DFT results

| Formula | Case | Theory | Remark | Mean length of the stretching bonds [Å] | Cartesian force constant between the bond's two atoms (along the bond) [eV/Å²] |
|---|---|---|---|---|---|
| SiO2 (amorphous, surface OH: 4.1 nm⁻²) | band of the antisymmetric C-H stretch of CH3 bonded to Si (4 modes per cell) at the reacting site after the step O-H* + SiMe3(OMe) → O-SiMe2(OMe)* + CH4, 1.5 nm² per periodic cell | r²SCAN+rVV10 | one small patch, and a learned potential made the glass; the product may have lower forms | 1.094 | 30.2 |